Simulation summary

compound & space group & system & theory & result \\
\hline
orthorhombic intermetallic Pd$_{4}$Ag$_{2}$Hg & Immm & - & PBEsol+DMFT & largest paramagnetic-state d-shell local moment at long times 0.020 μ_B; largest instantaneous d-shell magnetic moment 0.561 μ_B; m*/m$_{band}$ 1.017 \\
ordered chalcopyrite zinc tin phosphide & - & +2% biaxial strain in the (001) plane & PBEsol & volume per atom 22.7 Å³/atom \\
orthorhombic TaNbAsO$_{7}$F & Amm2 & - & rMS-RPBEl & electronic DOS in a window of about ±0.4 eV centered on the Fermi energy 0.178 states/eV per atom \\
SnTiBr6 & C2/m & - & vdW-DF & volume per atom 34.6 Å³/atom \\